## gaseous RhCl(CO)3, name: tricarbonylchlororhodium
ωB97M-V//ωB97X-D3(BJ) results
ground-state spin multiplicity: 1

## gas-phase reaction ZrCl4(PMe3) → ZrCl4 + PMe3
CCSD(T)//PBE0-D3(BJ) results
remark: not checked against measurements
bond dissociation enthalpy at 298 K: 97.2 kJ/mol

## Mo(NH$_2$)F$_6$* → Mo(NH$_2$)F$_5$* + F* on the Mo/N-terminated β-Mo$_2$N(001) surface
r2SCAN+rVV10//rev-vdW-DF2 results
remark: the same calculation in rev-vdW-DF2 missed its lab check; may include the slab's own magnetism; the program warned about an electronic state
activation barrier from the adsorbed reactant: 0.15 eV

## Si–Si bond oxidation in Si(SiH$_3$)$_2$(OH)-SiH$_3$ (Si cluster model) by aqueous HO$_2$⁻, 6 further explicit waters, etchant at 1 mol/L, multistep oxidation
r2SCAN-D4/SMD//B3LYP-D4 results
remark: this method missed its lab check; the change with temperature is unreliable
log10 of the Eyring rate per bond in s⁻¹ (80 °C, 1 mol/L of etchant): 7.0

## anatase TiO$_2$ co-doped with 1 V on Ti and 1 N on O sites per 8 formula units, lowest arrangement found, stress-free, space group Cm, the ideal anatase cell's axes a ≤ b
GGA-PBEsol results
remark: not checked against measurements; includes local shifts around the defects
mean polar displacement of Ti along a: 0.000 Å
mean polar displacement of Ti along b: 0.001 Å
mean polar displacement of Ti along c: 0.004 Å
ionic polarization from formal charges: 8.7 μC/cm²

## electron-impact ion-pair formation of S⁺ and I⁻ from gas-phase SI
B2GP-PLYP-D3(BJ)//ωB97X-D3(BJ) results
remark: not checked against measurements
thermochemical threshold energy at 0 K: 9.45 eV

## a-SiO$_2$ with a surface OH coverage of 4.1 per nm², reaction O-H* + MoO2Cl2 → O-MoO2Cl* + HCl at a full inhibitor layer of 1,3-dimethylimidazol-2-ylidene (bound by IMe + H* → C5H9N2*; 0.7 per nm²), 1.45 nm² cell
HSE06-D3(BJ)//r2SCAN+rVV10 results
remark: not checked against measurements; includes a rearrangement of the surface; one patch of a glass that a learned potential made; the slab has a lower form
reaction energy (from the separated reactants to the separated products): -0.18 eV

## oxygen vacancy in amorphous indium–gallium–zinc oxide (In:Ga:Zn atomic ratio 3:1:1), 168-atom sample no. 2
DD-PBE0 results
remark: a learned potential made the glass; not checked against measurements
transition level below conduction band (+2/0, between each charge's most stable site): -0.52 eV

## Zn at the Σ13 (431) symmetric tilt grain boundary about [$\bar{1}$11] in bcc Mo, substituting on the most compressed Mo site, one solute atom per 1.01 nm²
r²SCAN results
remark: this method missed its lab check
segregation energy from a substitutional site in bulk Mo (negative if bound): -0.43 eV

## substitutional Ag on the Ti site in amorphous TiN, mean over sites
r²SCAN results
remark: not checked against measurements; a learned potential made the glass
substitution energy (against bulk Ag and bulk Ti): 4.22 eV

## aqueous [Ce(HO2)(OH)(H2O)5]⁺, distorted dodecahedral, doublet, ligand bound by 1 O and 1 OH, protonated at coordinated O; ligand, in any protonation state: peroxide
ωB97M-V/SMD//B3LYP-D4 with no outer waters results
Wiberg bond order from Ce to the ligand's O: 0.54
Wiberg bond order from Ce to the ligand's OH: 0.23
Wiberg bond order from Ce to hydroxide: 0.85
lowest Wiberg bond order from Ce to water: 0.26
highest Wiberg bond order from Ce to water: 0.28

## reaction SiF$_3$(CH$_3$) + HF → CH$_4$ + SiF$_4$ in aqueous solution, undissociated molecules at 1 mol/L in pure water, no explicit solvent
r2SCAN-D4/SMD//B3LYP-D4 results
remark: checked against only a few measurements; the continuum hydrates HF too weakly
Gibbs energy of reaction at 25 °C: -101.4 kJ/mol

## amorphous In-Ga-Zn oxide (In:Ga:Zn = 5:1:6), In atom (bonded to 6 O; 3.56 Å from the defect) at an O vacancy holding two H (charge 0; as two H on metals; the missing O was bonded to 1 In and 3 Zn; nearest metals Zn at 1.9 Å, Zn at 1.9 Å, In at 2.1 Å, Zn at 2.2 Å and In at 3.6 Å)
HSE06 on r2SCAN geometries results
remark: such values missed their lab check, which had only other elements; a learned potential made the glass; the sign means little, as η is near 1
quadrupole coupling C_Q of ¹¹⁵In: 177 MHz

## reaction 19 CoSi2(s) + Co(acac)3(g) → 20 CoSi(s) + 3 SiO2(s) + 15 SiC(s) + 21/2 H2(g), acac: acetylacetonate
rev-vdW-DF2 results
remark: this method missed its lab check, putting depositions too far uphill
electronic reaction energy: -18.34 eV
reaction free energy with each gas at 1 bar (200 °C): -24.27 eV
reaction free energy with each gas at 1 bar (300 °C): -25.04 eV
reaction free energy with each gas at 1 bar (400 °C): -25.79 eV

## Mo(NMe2)4 adsorbed on Si0.5Ge0.5(100)-(2×1), with one H on each dimer atom, coverage 0.82 per nm², intact
HSE06-D3//r2SCAN+rVV10 results
remark: not checked against measurements; the gap nearly closes, so it's sensitive to the cell and method; one random arrangement of the alloy
adsorption energy (negative if bound): -0.89 eV

## reaction (Cp)* → CHCHCHCHCH* on Si-terminated NiSi2(111)
optB88-vdW//rev-vdW-DF2 results
remark: not checked against measurements
reaction energy (each species adsorbed separately): 0.39 eV

## free-standing (110) slab of tetragonal (P42/nmc) HfO$_2$ with 6 cation layers, indexed on a 3.6 × 3.6 × 5.2 Å cell, with 1 × (3 O replaced by 2 N) on each face per 26 Å² cell
HSE06 on r2SCAN+rVV10 geometries results
remark: not checked against measurements; it may have no barrier to the lower form; only metastable; the k-mesh can miss a band edge
electron affinity (from the bulk band edge, mean of both faces): 3.00 eV

## wurtzite GaN with Gd on 33.3% of the cation sites, (0001) film at 0% biaxial strain, one quasi-random Ga32Gd16N48 cell, single domain
DFT-LDA results
remark: not checked against measurements
elastic constant C11: 229 GPa
elastic constant C12: 126 GPa
elastic constant C13: 121 GPa
elastic constant C33: 224 GPa
elastic constant C44: 57 GPa

## Hf-Ni-Sn compound Hf$_2$Ni$_2$Sn (P4/mbm), r2SCAN structure
LAK + Boltzmann transport with a constant relaxation time results
remark: the same calculation in r2SCAN missed its lab check on Hall coefficients for a constant mean free path; so anisotropic that a polycrystal's value can lie far from the mean
ordinary weak-field Hall coefficient at 295 K (negative if electron-like) (field along a): 1.78 ×10⁻¹⁰ m³/C
ordinary weak-field Hall coefficient at 295 K (negative if electron-like) (field along c): 7.78 ×10⁻¹⁰ m³/C
ordinary weak-field Hall coefficient at 295 K (negative if electron-like) (averaged over directions): 3.78 ×10⁻¹⁰ m³/C

## (0001) surface of wurtzite CoO bearing 5.7 bridging OH groups per square nanometre, representing cobalt native oxide, HfCl4 adsorbed on a full inhibitor layer of acetic acid (bound by AcOH + OH* → C2H3O2* + H2O; 5.7 per nm²), less one molecule per cell,, 1.40 nm² cell
transition-state theory on rev-vdW-DF2//r2SCAN+rVV10 results
remark: not checked against measurements; this method nearly closes the oxide's gap; with estimated vibrations
Arrhenius activation energy of molecular desorption (250 °C): 1.71 eV
log10 of the rate constant of molecular desorption in s⁻¹ (150 °C): -2.5
log10 of the rate constant of molecular desorption in s⁻¹ (250 °C): 1.4
log10 of the rate constant of molecular desorption in s⁻¹ (350 °C): 4.1

## the reaction Mo(C6H6)2(g) + 4 Si2Cl6(g) → MoSi2(s) + 2 C6H6(g) + 6 SiCl4(g)
CCSD(T) with measured sublimation enthalpies and rev-vdW-DF2's formation energy of the solid results
reaction enthalpy at 298 K: -4.04 eV

## gas-phase electron-impact dissociative ionization e + Pt(CO)$_3$(NH$_3$) → Pt(CO)$_2$(NH$_3$)⁺ + CO + 2e
B2GP-PLYP-D3(BJ)//ωB97X-D3(BJ) results
remark: not checked against measurements
thermochemical threshold energy at 0 K: 8.36 eV

## Ga/Nb co-doped tetragonal ZrO$_2$ (P42/nmc) with 12.5% Ga and 12.5% Nb on the cation sites, stress-free, one quasi-random Zr24Ga4Nb4O64 cell
r2SCAN+rVV10 results
remark: the tetragonal cell is distorted, and is tetragonal only on average
density: 6.012 g/cm³

## the gas-phase dissociation Ru(CO)(NH3) → Ru(NH3) + CO
PBE0-D3(BJ)//ωB97X-D3(BJ) results
remark: not checked against measurements; a ground state's spin is unsure
bond dissociation energy at 0 K: 2.93 eV

## carbon (C) (Fd$\bar{3}$m), O at an interstitial site ($\mathrm{O_{i}}$)
DD-RSH-CAM results
distance from the O atom to its nearest neighbour, C (charge 0): 1.25 Å

## gas-phase ion-pair formation e⁻ + Se(iPr)2 → Se(iPr)⁻ + iPr⁺ + e⁻
ωB97M-V//ωB97X-D3(BJ) results
remark: not checked against measurements
thermochemical threshold energy at 0 K: 7.93 eV

## gallium(III) nitride (GaN), Ir replacing Ga ($\mathrm{Ir_{Ga}}$), charge +2, no free-carrier scattering, 1e20 defects/cm³
HSE06 (partly with r2SCAN force constants) + T-matrix and Boltzmann transport results
remark: the same calculation in r2SCAN missed its lab check on dopants that give free carriers; the defect's scattering is probably a little low; from a small supercell, whose images affect the defect strongly
mean phonon-defect scattering rate (1 THz): 0.21 ns⁻¹
mean phonon-defect scattering rate (1.5 THz): 1.7 ns⁻¹
mean phonon-defect scattering rate (2 THz): 13 ns⁻¹
mean phonon-defect scattering rate (3 THz): 200 ns⁻¹
mean phonon-defect scattering rate (4 THz): 52 ns⁻¹
mean phonon-defect scattering rate (6 THz): 64 ns⁻¹

## the gas-phase dissociative ionization e⁻ + Hhfac → CF3C(OH)CC(O)CF3⁺ (rearranged) + H + 2 e⁻, parent molecule: hexafluoroacetylacetone (enol)
B2GP-PLYP-D3(BJ)//ωB97X-D3(BJ) results
remark: this method's mean absolute error is over its lab check's limit
thermochemical threshold energy at 0 K: 14.53 eV

## Ge(001)-(2×1)-H surface, reaction GaCl3(g) + H* → GaCl2* + HCl(g) (exchange with a surface group; the two bonds swap partners) at a surface Ge atom, 2.56 nm² cell
transition-state theory on HSE06-D3(BJ)//r2SCAN+rVV10 results
remark: not checked against measurements; a lower path may exist
log10 of the rate of crossing the barrier in s⁻¹ (from the gas at 1 Torr, per free site, 300 °C): 0.3
log10 of the rate of crossing the barrier in s⁻¹ (from the gas at 1 Torr, per free site, 400 °C): 0.6
log10 of the rate of crossing the barrier in s⁻¹ (from the gas at 1 Torr, per free site, 500 °C): 0.8
log10 of the rate constant of crossing the barrier in s⁻¹ (from the adsorbed state, 300 °C): 3.5
log10 of the rate constant of crossing the barrier in s⁻¹ (from the adsorbed state, 400 °C): 5.0
log10 of the rate constant of crossing the barrier in s⁻¹ (from the adsorbed state, 500 °C): 6.1

## tetragonal (P42/nmc) HfO2 with Si on 6.25% of the cation sites, with the dopants filling adjacent cation planes in turn, normal to the polar phase's c axis, stress-free, Hf30Si2O64 cell
r²SCAN results
remark: not checked against measurements; the tetragonal cell is distorted, and is tetragonal only on average; the cell is held, and may deform if free
mean optical permittivity: 4.62

## tungstic oxide (WO$_3$) (P2$_1$/c), Sb replacing W ($\mathrm{Sb_{W}}$)
r²SCAN results
remark: this charge state isn't settled
local moment on the Sb atom (charge +2, in its PAW sphere): -0.01 μB
local moment on the Sb atom (charge 0, in its PAW sphere): -0.01 μB

## amorphous 1:3:6 indium-gallium-zinc oxide, O atom (bonded to 2 In, 1 Ga and 1 Zn; 2.98 Å from the defect) at an O vacancy (charge 0; the missing O was bonded to 1 In, 2 Ga and 1 Zn; nearest metals Ga at 1.6 Å, Ga at 1.7 Å, Zn at 1.8 Å, In at 2.8 Å and Ga at 3.2 Å)
r²SCAN results
remark: not checked against measurements; a learned potential made the glass; with the core hole its sign may differ
initial-state O 1s binding-energy shift (relative to its element's mean in the defect-free film): 0.69 eV
initial-state O 1s binding-energy shift (relative to the same atom without the defect): 0.02 eV